Calculations on a surface Si atom (bonded to 3 Si, and to Mo of the adsorbate; level with the adsorbate-free surface's top heavy atom) beside the adsorbed product of the step Si-H* + MoO2Cl2 → Si-MoO2Cl* + HCl on H-terminated Si(111) (one H per top-layer Si atom) (adsorbed at a surface density of 0.87 × 10¹⁴ per cm²) with r2SCAN ΔSCF on r2SCAN+rVV10 geometries (remark: its lab check passed, but had no case like this; the product may have lower forms) yield a Si 2p3/2 core-level binding energy (CLBE, from the surface's pre-adsorption vacuum level, aligned to one measured peak) of 103.99 eV, a silicon 2p3/2 core-electron binding energy shift (ΔCEBE) from the same level in the substrate of 0.00 eV, an initial-state term of ΔE<sub>B</sub>(Si 2p3/2) relative to the substrate line of -0.05 eV and a ΔBE_final(Si 2p3/2) vs. substrate peak of 0.05 eV.